[rev-vdW-DF2//r2SCAN+rVV10] SiOCH, modeled as methylated amorphous SiO2 with 2.8 Si-CH3 and 1.4 OH per nm², reaction O-H* + Ru(EtCp)(NC4H4) → O-Ru(NC4H4)* + EtCpH (Ru(EtCp)(NC4H4) = (ethylcyclopentadienyl)(pyrrolyl)ruthenium), supercell area of 1.45 nm² (remark: not checked against measurements; one patch of a glass that a learned potential made; the slab may have a lower form): energy change of reaction from isolated reactants to adsorbed products = 0.38 eV, ΔE_r for non-interacting reactants going to non-interacting products = 2.20 eV, reaction energy for desorption of the gaseous product = 1.82 eV